formula  case  theory  remark  result
theta-aluminum(III) oxide  gallium–vacancy defect pair (Ga_Al–Va_Al), charge -2, spin 1/2, on the Al site with 4 O at a mean 1.77 Å and the Al site with 4 O at a mean 1.77 Å, about C1 symmetry, nucleus: O with 4 Al at 1.80 to 2.07 Å, 2.62 Å from the atom with the most spin  HSE06  -  integrated p spin density inside the atomic PAW sphere 0.026 electrons
F-substituted 2H-MoS₂ (P63/mmc, 1% of S replaced, N_F = 3.7×10²⁰ cm⁻³)  bulk van der Waals crystal, ordered neutral dopants, lattice fixed at undoped-host r2SCAN+rVV10 values, m (Cs) site, without spin-orbit coupling  r2SCAN on r2SCAN+rVV10 geometries  not checked against measurements; another form is close in energy, and other methods may prefer it  fraction of the conduction band edge state on fluorine 1.3 %; E_c(minority spin) − E_c(majority spin) 0.000 eV
aqueous cleavage of the Si-O bond of Si(OSiH3)2(O⁻)-OSiH3 (a cluster model of SiO2 in an alkali) by H3PO4  associative attack at 1 molar etchant, with 3 more water molecules included explicitly  LC-ωPBE-D3(BJ)/SMD//B3LYP-D4  this method missed its lab check  Gibbs free energy of the reactant complex relative to the separated reactants at 25 °C -48.8 kJ/mol; G_rel of the 1st TS (forming Si–O bond, 25 °C, zero at separated reactants) -11.0 kJ/mol; free energy of the adduct intermediate relative to the isolated reactants at 25 °C -26.0 kJ/mol; Gibbs free energy of TS2 (Si–O bond cleavage with H transfer) relative to the separated reactants at 25 °C 6.9 kJ/mol; relative free energy of the product complex (PC) at 25 °C, with the sum of the isolated reactants set to zero -46.7 kJ/mol
2D SnSiSe₂ (SnS prototype), top Si+Se, bottom Sn+Se  relaxed from a polar start  r2SCAN+rVV10  not checked against measurements; another form is lower than the polar one  closest Sn–Se contact around 5-coordinate Sn 2.72 Å; longest Sn-Se distance for 5-coordinate Sn 3.49 Å; closest Si–Se contact around 3-coordinate Si 2.44 Å; longest Si-Se distance for 3-coordinate Si 2.51 Å
hydroxylated rutile SnO2(110), with 4.7 terminal OH and 4.7 bridging OH per nm²  ordered monolayer of the silanetriol C4H12O3Si (O-H* + R-Si(OH)3 → O-Si(OH)2R* + H2O, R = butyl), coverage 3.11 molecules nm⁻², 2 per surface cell  BEEF-vdW on rev-vdW-DF2 geometries  this kind of calculation missed its lab check; sensitive to the slab's thickness; such changes were mostly too negative; the silanes aren't cross-linked; includes a rearrangement of the surface  work function change upon coating (vacuum level shift, no band bending) -0.03 eV
orthorhombic Hf0.5Zr0.5O2 between TiN(111) electrodes with 5.6 more O per nm²  Hf atom (bonded to 5 O at 2.03 to 2.17 Å and 1 F at 2.15 Å; bonded to the added F; 3.0 Å into the orthorhombic Hf0.5Zr0.5O2 from the electrode's outer plane that the polarization points towards) at interstitial F (2.4 Å into the orthorhombic Hf0.5Zr0.5O2 from the electrode's outer plane that the polarization points towards) in a stack  PBEsol ΔSCF on r2SCAN geometries  atoms' shifts narrowly missed their lab check; one small model of the interface; the oxide has a head-to-head domain wall; a final state screened by an electron from the metal, up to 1 eV under the poorly screened one; the oxide's binding energies are probably too high  E_B^F(Hf 4f, solid) − E_B^V(Hf 4f, HfF₄ gas) -8.40 eV
clean Al(111)  ordered monolayer of the phosphonic acid C4H11O3P (R-PO(OH)2 → RPO3* + H2, R = butyl), coverage 4.84 molecules nm⁻², 1 per surface cell  rev-vdW-DF2  the molecules pull a cation off the surface, and may etch it  number of gauche defects in the chains 0 per cell; mean number of adsorbate–substrate bonds 3 per molecule; average O–Al bond length (molecule–surface) 1.80 Å
freestanding HfO₂ membrane with (101) faces and 6 cation layers, derived from the tetragonal P42/nmc polymorph  indexed on a 3.6 × 3.6 × 5.2 Å cell, with 2 H2O taken up on each face, doped with 1 Al for Hf and 1 interstitial H per 45 Å² cell, dopants in the second cation layer at the face with the lower vacuum level before doping  PBEsol on r2SCAN+rVV10 geometries  the same calculation in r2SCAN+rVV10 missed its lab check; the doped film is only metastable; the doped film is only metastable with the dopants in the middle  segregation energy relative to the film center (negative = favorable) -0.285 eV per Al